Simulation summary

## Mn2CrI6 (Pnnm)
r²SCAN+U+rVV10 results
density: 5.05 g/cc
formation energy ΔEcp relative to the most competing phases: 60 meV atom⁻¹

## CaMnAs2 (P21/m)
DFT (PBE) results
density: 4.89 g/cc
formation energy ΔEcp relative to the most competing phases: -8 meV atom⁻¹
cohesive energy per atom: 3.62 eV atom⁻¹
total DOS at the Fermi energy: 0.13 per eV per atom

## Mn3Co6Sn2As (Immm)
r2SCAN meta-GGA results
density: 9.08 g/cc
formation energy ΔEcp relative to the most competing phases: 5 meV atom⁻¹
cohesive energy per atom: 4.12 eV atom⁻¹
total DOS at the Fermi energy: 0.29 per eV per atom

## Na2Si2O5 (Ccc2)
r2SCAN meta-GGA results
density: 2.46 g/cc
formation energy ΔEcp relative to the most competing phases: 17 meV atom⁻¹
cohesive energy per atom: 5.57 eV atom⁻¹
lab value: Na2Si2O5 (low-temperature form, P21/c): density 2.57 g/cm³

## La2AlMoO6 (P21/c)
r2SCAN meta-GGA results
density: 6.79 g/cc
cohesive energy per atom: 6.56 eV atom⁻¹

## ZrPdSb (Pnma)
r2SCAN meta-GGA results
density: 8.97 g/cc
formation energy ΔEcp relative to the most competing phases: 29 meV atom⁻¹
cohesive energy per atom: 4.92 eV atom⁻¹
total DOS at the Fermi energy: 0.41 per eV per atom

## FeZrCl6 (P-31c)
r²SCAN+rVV10 results
density: 3.05 g/cc
formation energy ΔEcp relative to the most competing phases: -11 meV atom⁻¹
cohesive energy per atom: 4.14 eV atom⁻¹

## CdIn2Se4 (I-42m)
r2SCAN meta-GGA results
density: 5.35 g/cc
formation energy ΔEcp relative to the most competing phases: -24 meV atom⁻¹
cohesive energy per atom: 3.02 eV atom⁻¹
lab value: CdIn2Se4 (tetragonal pseudocubic, P-42m): density 5.54 g/cm³